Calculated properties

trigonal Ba3N2O12Si6 [P-3]
functional: DFT (r2SCAN)
formation enthalpy: -2.93 eV per atom

(20-1)-oriented triclinic LiO2W surface [P-1]
functional: DFT (r2SCAN)
surface energy γ: 1.53 J/m²

ilmenite-type GeO3Zn [R-3]
functional: hybrid DFT (HSE06)
calculated min. direct gap: 4.64 eV
calculated band gap with SOC: 4.45 eV
ρ: 6.25 g cm⁻³
energy above the convex hull of competing phases: 37 meV atom⁻¹

monoclinic La2O32Sr29 [C2/m]
functional: DFT (r2SCAN)
mean atomic volume: 17.5 Å³/atom

triclinic As24CdGe16MnP8Zn14 [P1], anion: P
functional: DFT (r2SCAN)
ΔE_rxn for hydrolytic decomposition yielding PH3: -0.53 eV per H₂O

tetragonal Cu2In3 [I4/mmm]
functional: r2SCAN+rVV10
formation enthalpy: 0.10 eV per atom

barytocalcite BaC2CaO6
functional: hybrid DFT (HSE06)
calculated min. direct gap: 6.76 eV

Hf2TiN3 [I4/mmm]
functional: DFT (r2SCAN)
mean atomic volume: 11.0 Å³/atom

α-ZrSi [Pnma]
functional: DFT (PBEsol)
ρ: 5.73 g cm⁻³
N(EF): 0.25 per eV per atom
observed: density 5.56 g/cm³ (B27 orthorhombic)

hexagonal CSc2Se [P63/mmc]
functional: DFT (r2SCAN)
K0: 124 GPa

MnTi3O8 [P2/m], (001) surface, on: cation
functional: r2SCAN+U
remark: with the H2O split
adsorption energy of H2O at a cation site: -0.96 eV
cation-site adsorption energy of H2O relative to that of NH3: 0.29 eV

tetragonal Bi2NaSe4Sr [I-4m2]
functional: r2SCAN+rVV10
formation enthalpy: -1.05 eV per atom